DFT results

La4Sc4Ge4CN (#65), uniaxial [100] strain of +1.6% by r2SCAN → volume 22.9 Å³ per atom
Zr2NbMo3 (R-3m) by mBEEF → density of states within about 0.2 eV of the Fermi level 0.665 states/eV per atom
IBr3 (#2), under 3 GPa by r2SCAN+D3(BJ) → hole mass (harmonic mean over directions) 1.660 m_e
Sc6MgZnO2 (Fm-3m) by HSEsol → calculated band gap 0.00 eV
In8NAs7 (R3) by PET-MAD-S 1.6 (machine-learned potential) → volume 24.4 Å³ per atom
V2IrNi2Si4 (vanadium iridium nickel silicide) (#156), +2% strain along [0001], no Poisson relaxation by r2SCAN → magnetic moment 0.21 μB per atom
Ti6CrSb2 (titanium chromium antimonide) (#38), under 12 GPa by r2SCAN-L (remark: doubtful: the average over energy may be far from the value at the Fermi level itself, and can even change the other way) → density of states within about 0.2 eV of the Fermi level 1.041 states/eV per atom
Pd3Co2In2 intermetallic (#12), biaxial ε∥ = -1.5%, (100) plane by PBEsol (remark: doubtful: the average over energy may be far from the value at the Fermi level itself, and can even change the other way) → density of states within about 0.2 eV of the Fermi level 0.859 states/eV per atom
FeIn4 intermetallic (#229) by r2SCAN (remark: doubtful) → elastic Debye temperature 270.0 K
Cd3Zn2Te5 (cadmium zinc telluride) (#119) by PBEsol → hole mass (harmonic mean over directions) 0.153 m_e, shear modulus (Hill average) 16.95 GPa, Young's modulus (Hill average) 45.17 GPa, elastic constant C11 71.59 GPa, elastic constant C12 24.35 GPa
CrCo2Ni9 intermetallic (#123) by HSE06 → density of states within about 0.4 eV of the Fermi level 0.351 states/eV per atom, spin polarisation near the Fermi level -11.69 %, largest spin moment on one atom 3.116 μB
AgP2BiSe6, sheet by revTPSS → electron effective mass 0.20 electron masses
MgSb4Te7 (#164) by rev-vdW-DF2 → volume 31.8 Å³ per atom
Be2Mg3Se2Te3 (#160), biaxial ε∥ = -1%, (0001) plane by PET-OMat-S (machine-learned potential) → energy relative to the unstrained cell 1.303 meV/atom, mean in-plane stress, positive in tension -0.808 GPa
VRhAuZn intermetallic (#119) by PET-OMat-S (machine-learned potential) → formation energy -0.21 eV per atom
AgCu5P (silver copper phosphide) (#123) by PBEsol → calculated band gap 0.00 eV